Calculated properties

When the reaction Mo(CH2CHCH2)3(CH2CHCH)* → Mo(CH2CHCH2)3* + CH2CHCH* on Mo(110) precovered with 9.1 O per nm² (1.75 nm² cell) is calculated with r2SCAN+rVV10//rev-vdW-DF2 (remark: this method puts whole depositions too far uphill), the ΔE_rxn (species adsorbed separately) is -0.93 eV.
We ran PBEsol ΔSCF on HSE06 geometries on an O atom (bonded to 3 Hf at 1.96 to 2.07 Å; 1.5 Å from the defect's centre; 2.2 Å into the amorphous HfO2 from the SiO2/HfO2 interface nearest the channel's upper face) at an O vacancy (charge +2; 1.6 Å into the amorphous HfO2 from the SiO2/HfO2 interface nearest the channel's upper face) in a stack of HfO2 on SiO2/Si(001) (remark: atoms' shifts narrowly missed their lab check; one small model of the interface; includes a wider rearrangement of the stack; atoms move off their sites; the defect has rebonded away from its first site; a final state kept from drawing electrons into an empty level; without the defect, a final state kept from drawing electrons into an empty level) and found that its O 1s chemical shift due to final-state effects, relative to the same atom in the defect-free system is 0.19 eV.
We ran PBEsol ΔSCF on r2SCAN+rVV10 geometries on a C atom (in a molecule with no bond to the surface; bonded to 2 H, C and Ru) of intact adsorbed RuCpEt(CO)2 on α-cristobalite SiO2(101) with 4.9 single silanols per nm² (coverage 0.61 per nm²) (remark: its lab check passed, but had no case like this) and found that its C 1s binding energy (referenced to the vacuum level of the adsorbate-free surface, calibrated to one measured line) is 289.81 eV.
We ran rev-vdW-DF2 on SiHCl3* → SiHCl2* + Cl* on a NiSi(111) slab (Ni/Si-terminated) with a preadsorbed Cp coverage of 1.9 nm⁻² (1.54 nm² cell) (remark: this method missed its lab check on clean surfaces' barriers; the surface itself rearranges; the layer rearranges into a higher form than its reference, and a lower one may exist; a lower path, on which other bonds change too, may exist; the saddle is mainly another motion than the bond's breaking) and found that its forward barrier Ea,fwd, referenced to the adsorbed reactant is 1.00 eV, its Ea,rev (from separately adsorbed products) is 2.61 eV and its transition-state energy relative to the gas-phase reactant is 0.51 eV.
We ran ωB97M-V//ωB97X-D3(BJ) on the gas-phase dissociation MoCl5(py)⁻ → MoCl4(py) + Cl⁻ (py: pyridine) (remark: not checked against measurements; far from the other functionals) and found that its 0 K dissociation energy is 2.11 eV.
When an O atom (bonded to 1 In and 3 Zn; 3.71 Å from the defect) at interstitial H (charge -1; as H on metal; nearest metals Zn at 1.7 Å, In at 2.0 Å, Zn at 2.7 Å, In at 2.8 Å and Zn at 2.9 Å) in amorphous In-Zn-O with In:Zn = 1:2 is calculated with r²SCAN (remark: not checked against measurements; a learned potential made the glass; usually not the lowest form at this charge; includes a lasting rearrangement of the glass; without the cell's charged background, about 0.2 eV higher per unit of positive charge; with the core hole its sign may differ), the initial-state O 1s core-level binding energy shift relative to the O average in the defect-free film is 0.02 eV and the O 1s BE shift (initial state only, same atom, defective minus pristine) is 0.25 eV.
We ran DD-PBE0 on HSE06 geometries on the Sr_Hf–S_O complex in monoclinic HfO2 [No. 14] (charge +1, spin 1/2, on the O site with 3 Hf at a mean 2.08 Å, about C1 symmetry, nucleus: Hf with 6 O at 2.02 to 2.21 Å and 1 S at 2.49 Å, 2.49 Å from the atom with the most spin) (remark: this charge is never the stable one) and found that its site spin magnetisation (Voronoi-cell integration) is 0.001 electrons.
We ran HSE on C substituting for O, with H added, near the a-Al2O3/a-In3GaZn2O8 interface (2.3 Å into the amorphous In3GaZn2O8 from interface 1) (remark: one site in one model; includes a wider rearrangement of the stack; an unsure charge correction; the passivant doesn't stay bonded at the defect; its depth differs with its charge; not checked against measurements) and found that its binding energy versus interstitial H 5.3 Å into amorphous In3GaZn2O8, positive if bound, p-type limit with EF at the a-In3GaZn2O8 VBM is -0.70 eV, its hydrogen binding energy with respect to interstitial H 5.3 Å into amorphous In3GaZn2O8 (positive = bound), Fermi level in the middle of the amorphous In3GaZn2O8 band gap is -0.70 eV and its binding energy relative to interstitial H 5.3 Å into amorphous In3GaZn2O8, bound positive, Fermi level at the amorphous In3GaZn2O8 conduction band edge is -0.70 eV.
We ran ωB97M-V//ωB97X-D3(BJ) on the gas-phase abstraction Ti(CH3CH(CH3)O)4 + H → Ti(CH3CH(CH2)O)(CH3CH(CH3)O)3 + H2 and found that its Eckart-barrier tunneling enhancement factor at the highest saddle point at 100 °C is 3.3, its Eckart-barrier tunneling enhancement factor at the highest saddle point at 200 °C is 2.1, its Eckart-barrier tunneling enhancement factor at the highest saddle point at 300 °C is 1.6 and its Eckart-barrier tunneling enhancement factor at the highest saddle point at 400 °C is 1.4.
We ran rev-vdW-DF2//r2SCAN+rVV10 on the etch step (*C)3Si• + ClF3(g) → (*C)3SiF + ClF2(g) (the dangling bond taking F from ClF3) on 4H-SiC(0001), with one H on each top Si atom (0.98 nm² cell) (remark: not checked against measurements; a state is metallic, and so sensitive to the k-mesh; on the hexagonally stacked one of this polytype's two terraces) and found that its reaction energy before product desorption (relative to isolated reactants) is -4.75 eV.
We ran binary-encounter-Bethe (BEB) theory on G0W0 levels//ωB97X-D3(BJ) on gaseous SnCl2(NEt2) (name: dichloro(diethylamido)tin) (remark: not checked against measurements) and found that its k_ion (Maxwellian electrons, kBT = 2 eV) is 8.2e-16 m³/s, its k_ion (Maxwellian electrons, kBT = 3 eV) is 6.3e-15 m³/s, its k_ion (Maxwellian electrons, kBT = 5 eV) is 3.9e-14 m³/s and its k_ion (Maxwellian electrons, kBT = 10 eV) is 1.9e-13 m³/s.
We ran r2SCAN ΔSCF on HSE06 geometries on an In atom (bonded to 4 O at 2.06 to 2.49 Å and 1 N at 2.17 Å; bonded to the added N; 6.0 Å into the amorphous InGa3Zn2O8 from the other interface) at an O vacancy with added N (charge 0; spin moment 1 μB; 6.4 Å into the amorphous InGa3Zn2O8 from the interface) in a stack of bilayer of a-HfO2 on top of a-InGa3Zn2O8 (remark: atoms' shifts narrowly missed their lab check; one small model of the interface; the mean of any spin-split line) and found that its In 3d BE shift vs. the same atom without the defect is -0.21 eV.
When a Ga atom (bonded to 4 O; 2.74 Å from the defect) at an O vacancy (charge 0; the missing O was bonded to 3 Ga; nearest metals Ga at 1.6 Å, Ga at 1.6 Å, Ga at 2.7 Å, Ga at 3.1 Å and Ga at 3.6 Å) in non-crystalline Ga2O3 is calculated with LAK on r2SCAN geometries (remark: such values missed their lab check; a learned potential made the glass), the ⁷¹Ga NMR quadrupolar coupling parameter C_Q is -10.7 MHz.
We ran binary-encounter-Bethe (BEB) theory on G0W0 levels//ωB97X-D3(BJ) on gaseous Al(EtCp) (name: (ethylcyclopentadienyl)aluminium) (remark: not checked against measurements) and found that its total EI cross section (50 eV) is 20.8 Å², its total EI cross section (70 eV) is 21.4 Å², its total EI cross section (100 eV) is 20.3 Å², its total EI cross section (200 eV) is 15.6 Å², its total EI cross section (500 eV) is 8.91 Å² and its total EI cross section (1000 eV) is 5.35 Å².
We ran harmonic transition-state theory on optB88-vdW//rev-vdW-DF2 on the elementary step AlH3* → AlH2* + H* on D0₂₃-type ZrAl3(110) with Al termination (remark: the same calculation in rev-vdW-DF2 missed its lab check on barriers) and found that its log10 of the forward rate constant in s⁻¹ at 200 °C is 9.9, its log10 of the forward rate constant in s⁻¹ at 300 °C is 10.5, its log10 of the forward rate constant in s⁻¹ at 400 °C is 11.0, its log10 kb (s⁻¹ per site, unit coverages) at 300 °C is 11.8 and its common logarithm of the reaction probability per molecule striking the surface from the gas at 300 °C is 0.0.
When reaction of aqueous HF2⁻ with Sn(OH)3–OIn(OH)2(H2O) breaking the Sn–O bond (cluster model of an oxide of In, Ga, Zn or Sn, e.g. IGZO or ITO) (3 further explicit waters, etchant at 1 mol/L, a path on which the metal first binds the new group) is calculated with r2SCAN-D4/SMD//B3LYP-D4 (remark: this method missed its lab check; the change with temperature is unreliable; the metal has fewer neighbors than in many solids, so may react far more easily than its film; the metal may hold too few waters; ωB97M-V's barriers on metals are below measured ones; forms with a further bridge, which can be much lower, were left out), the log10 of the pseudo-first-order Eyring rate constant per bond in s⁻¹ at 80 °C and 1 mol/L etchant is 2.8.
We ran BEEF-vdW on rev-vdW-DF2 geometries on an ordered monolayer of the phosphonic acid C11H25O4P (R-PO(OH)2 → RPO3H* + ½ H2, R = 11-hydroxyundecyl) on bare TiN(100) (3.74 molecules per nm², 1 per cell) (remark: not checked against measurements) and found that its reaction energy per molecule relative to the uncoated surface and gas-phase molecules (negative = favorable) is -3.35 eV and its substrate work function before coating is 3.15 eV.
When the band of the rock of CH3 bonded to N (mixed with the N-C stretch of CH2 bonded to N and Ru; the higher in wavenumber of 2 such; one mode per cell) at the reacting site after the step NMe2* → MeN=CH2* + H* (earlier: NMe2 is adsorbed alone) on Ru(0001) (clean) (1.0 nm² cell) is calculated with GGA-PBEsol (remark: such values missed their lab check in r2SCAN+rVV10; the product may have lower forms), the vibrational frequency in the harmonic approximation is 1165 cm-1.
When ZnTe (F-43m) with Al on 6.25% of the Zn sites (1.1×10²¹ cm⁻³) (periodic array of neutral dopants, at the undoped r2SCAN+rVV10 lattice, no spin-orbit coupling) is calculated with r²SCAN (remark: the same calculation in HSE06 missed its lab check), the theoretical ΔEg (undoped host, same electron density, jellium background) is -0.015 eV.
We ran r2SCAN+rVV10 on Ag_i in cristobalite-like GeSe2 [No. 122] and found that its QTAIM charge of the Ag atom with the defect in the +1 charge state is 0.33 e and its QTAIM charge of the Ag atom with the defect in the -1 charge state is 0.30 e.
We ran ωB97M-V/SMD//B3LYP-D4 with 12 explicit outer waters and a learned potential's vibrations on the aqueous conversion of [Hf(C2O4)2(OH)2(H2O)]²⁻ (pentagonal bipyramidal, singlet, ligand bound by 4 carboxyl O) to [Hf(C2O4)2(OH)2]²⁻ (octahedral, singlet, ligand bound by 4 carboxyl O) (balanced by liquid water; ligand, in any protonation state: oxalate) (remark: not checked against measurements; unsure by about 10 kJ/mol) and found that its standard Gibbs energy change at 25 °C is 33.0 kJ mol⁻¹.
We ran LAK on r2SCAN geometries on an O atom (bonded to 3 In; 2.62 Å from the defect) at an O vacancy with one H 3.4 Å away (charge -1; as H on metal; the missing O was bonded to 2 In, 1 Ga and 1 Zn; the metals nearest to the vacant site are In at 1.5 Å, In at 1.8 Å, In at 2.6 Å, In at 2.8 Å and Ga at 3.4 Å) in amorphous phase of In-Ga-Zn-O with 2:3:1 cation stoichiometry (remark: such values missed their lab check; a learned potential made the glass; metals trap two of the electrons, and in HSE06 such forms are almost never as stable as charge +1) and found that its oxygen-17 quadrupolar coupling C_Q is 5.17 MHz.
We ran HISS on Hg_Ti in tetragonal SrTiO3 (net spin 1 μB at charge -1 and 0 μB at charge -2) (remark: one charge is never the lowest (negative U); depends on the cell's size; may include a distortion of the host itself; such values missed their lab check) and found that its photon energy of vertical emission on electron capture at charge -1, if radiative is 1.49 eV, its optical ionization energy (vertical) for electron detrapping from charge -2 is 3.85 eV, its vertical optical emission energy, defect to valence band, charge -2 before capture is 0.21 eV and its vertical optical transition energy for hole ionization at q = -1 is 2.56 eV.
We ran ωB97M-V/C-PCM//B3LYP-D4 on Ti–O bond cleavage in Ti(OH)2F-OTi(OH)3 (a cluster model of TiO2) by F⁻ in aqueous solution (3 further explicit waters, etchant at 1 mol/L, an alternative to the lowest path found, a path on which the metal first binds the new group) (remark: this method missed its lab check; the metal has fewer neighbors than in many solids, so may react far more easily than its film; the metal may hold too few waters; ωB97M-V's barriers on metals are below measured ones; forms with a further bridge, which can be much lower, were left out) and found that its Gibbs free energy of activation ΔG‡ at 25 °C for the greatest climb from the reactants or any previously reached minimum is 52.8 kJ mol⁻¹.
When an O atom (of a hydroxyl; neighbours Zn at 2.07 Å (which has 3 O), In at 2.24 Å (6 O), Zn at 2.25 Å (5 O); H at 0.966 Å; 0.97 Å from the defect) at interstitial H (charge -1; as a hydroxyl; nearest metals Zn at 2.6 Å, Zn at 2.7 Å, In at 2.7 Å, Ga at 3.0 Å and Zn at 3.2 Å) in amorphous phase of In-Ga-Zn-O with 2:1:2 cation stoichiometry is calculated with LAK on r2SCAN geometries (remark: such values missed their lab check; a learned potential made the glass; it may ionize in a larger cell; metals trap two of the electrons, and in HSE06 such forms are almost never as stable as charge +1; includes a lasting rearrangement of the glass), the oxygen-17 quadrupolar coupling C_Q is -7.28 MHz and the asymmetry parameter of the nuclear quadrupole interaction is 0.58.
We ran rev-vdW-DF2//r2SCAN+rVV10 on the etch step (*Ge)3Ge(NH2) + H2O(g) → (*Ge)2Ge(NH2)(OH) + *GeH (H2O breaking the Ge-Ge back bond) on hydrogen-terminated germanium (111) with one Ge-H bond per top-layer atom (1.25 nm² cell) (remark: not checked against measurements) and found that its pre-reaction adsorption energy (negative = favorable) is -0.32 eV and its reaction energy from separated reactants to product is 0.79 eV.
We ran HSE06 ΔSCF on r2SCAN+rVV10 geometries on a surface Al atom (bonded to 5 O; 1.5 Å below the adsorbate-free surface's top heavy atom) beside intact adsorbed dicobalt hexacarbonyl tert-butylacetylene on Al2O3(0001) (α phase, clean surface) (coverage 0.73 per nm²) (remark: its lab check passed, but had no case like this; its calibration, in a metal, may not carry over; a bond of the surface opens) and found that its Al 2p3/2 binding energy (referenced to the vacuum level of the adsorbate-free surface, calibrated to one measured line) is 78.67 eV.
When the elementary step Rh(CH2CHCH2)(CO)2* → Rh(CH2CHCH)(CO)2* + H* on NH-covered Rh(111) with 6.0 preadsorbed NH per nm² (1.01 nm² cell) is calculated with harmonic transition-state theory on optB88-vdW//rev-vdW-DF2 (remark: the same calculation in rev-vdW-DF2 missed its lab check on clean surfaces' barriers; the layer rearranges into a higher form than its reference, and a lower one may exist; may be too fast, as any rise to the separated fragments isn't counted), the log10 of the forward rate constant in s⁻¹ at 200 °C is 3.4, the log10 of the forward rate constant in s⁻¹ at 300 °C is 5.0, the log10 of the forward rate constant in s⁻¹ at 400 °C is 6.2 and the log10 of the reactive sticking probability at 300 °C, assuming no blocking by the layer is 0.0.
When the H_i–Be_B complex in cubic BAs (in its lowest form at each charge) is calculated with HSE (remark: not checked against measurements), the ΔEf (q = 0) at a hydrostatic volume change ΔV/V0 = -1.5% is 128 meV, the ΔEf (q = 0) at a hydrostatic volume change ΔV/V0 = +1.5% is -130 meV, the change in defect formation energy at -2% biaxial strain in the (001) plane, most favorable orientation, charge state 0 is 240 meV, the change in defect formation energy at +2% biaxial strain in the (001) plane, most favorable orientation, charge state 0 is -285 meV, the formation energy at -1% strain under [110] uniaxial stress relative to the unstrained crystal, charge state 0, energetically most favourable orientation is 46 meV and the formation energy at +1% strain under [110] uniaxial stress relative to the unstrained crystal, charge state 0, energetically most favourable orientation is -72 meV.
We ran r2SCAN on r2SCAN+rVV10 geometries on an F atom (bonded to W; one of 3 alike) of intact adsorbed WF6 on hydroxylated monoclinic ZrO2(-111), with 4.5 bridging OH per nm² (coverage 0.75 per nm²) (remark: a bond of the surface opens) and found that its ground-state partial charge on F from Bader analysis is -0.56 e and its spread of initial-state F 1s binding-energy shifts over like sites (maximum minus minimum) is 0.60 eV.
When Na_i in Al2 As1 Sb1 [No. 115] (an ordered alloy, with the pure elements as reservoirs) is calculated with HSE (remark: a lower state may be missing; not checked against measurements), the midgap formation energy is 0.28 eV, the favoured charge state with the Fermi energy at the middle of the band gap is 1 e and the energy of formation for net charge +1 with the electron chemical potential at the VBM is -0.40 eV.
When the gas-phase dissociative electron attachment e⁻ + As(OH)(OiPr)2 → As(OH)(OiPr) + OiPr⁻ is calculated with r2SCAN-D4//ωB97X-D3(BJ) (remark: not checked against measurements), the thermochemical threshold Eth(0 K) is 1.58 eV.